First-principles data

1. Ni3ZnSi2 in P6/mmm, no. 191: r2SCAN E_form -0.41 eV atom⁻¹
2. TaVPt2Al2 in P-4m2: r2SCAN E_form -0.69 eV atom⁻¹
3. NiAu2 in I4/mmm, no. 139: AM05 E_form 0.04 eV atom⁻¹
4. NbWC in P3m1, no. 156: BEEF-vdW E_form -0.32 eV atom⁻¹
5. copper metaborate (CuB2O4) in C2/c, no. 15: SCAN (remark: not the ground state; doubtful: it includes the strain energy of another functional's geometry) E_form -2.09 eV atom⁻¹
6. Ba6SnGeO2 in Fm-3m: r2SCAN E_form -1.55 eV atom⁻¹
7. Mg3SSe2 in Immm, no. 71: PBEsol E_form -1.33 eV atom⁻¹
8. silver aluminum sulfide (AgAlS2) in R-3m, no. 166: RPA@r2SCAN E_form -0.98 eV atom⁻¹
9. In5AlP4As2 in P3m1, no. 156: PBEsol E_form -0.24 eV atom⁻¹
10. TiNbSn2As2 in P4mm: BEEF-vdW E_form -0.12 eV atom⁻¹
11. Ru4NiAu in P4/mmm, no. 123: r2SCAN+rVV10 E_form 0.21 eV atom⁻¹
12. La4Pt4I3Br in Cm: r2SCAN+D3(BJ) E_form -1.62 eV atom⁻¹
13. Ce2AuZnSi2 in P-6m2: HSE06 (remark: doubtful) E_form -1.04 eV atom⁻¹
14. Ti4AuAg in P4/mmm: AM05 (remark: doubtful: it includes the strain energy of another functional's geometry) E_form -0.21 eV atom⁻¹
15. ScIr3Al2 in P4/mmm, no. 123: r2SCAN E_form -1.05 eV atom⁻¹
16. MgCd2Hg2Te5 in I-4m2: r2SCAN+SOC E_form -0.52 eV atom⁻¹
17. ZrTiSi in P-62m, no. 189: HSE06 (remark: doubtful: it includes the strain energy of another functional's geometry) E_form -0.89 eV atom⁻¹
18. ordered In0.25Al0.75Sb0.75As0.25 in R3m, no. 160: SCAN (remark: doubtful: it includes the strain energy of another functional's geometry) E_form -0.24 eV atom⁻¹
19. Sc2ZrIn in P4/mmm, no. 123: RPA@r2SCAN E_form -0.27 eV atom⁻¹
20. Ti2N2O in C2/m, no. 12: SevenNet-l3i5 (machine-learned potential) E_form -1.90 eV atom⁻¹
21. KNaYScS4 in P2/m, no. 10: SOGGA (remark: doubtful: it includes the strain energy of another functional's geometry) E_form -1.76 eV atom⁻¹
22. BaSc2Ag3 in P4/mmm, no. 123: vdW-DF2 E_form -0.28 eV atom⁻¹
23. Mo3GaC2 in P6_3/mmc, no. 194: SOGGA11 E_form -0.21 eV atom⁻¹
24. Zr4Fe2Ni2Bi3Sb in C2, no. 5: r2SCAN+rVV10 E_form -0.45 eV atom⁻¹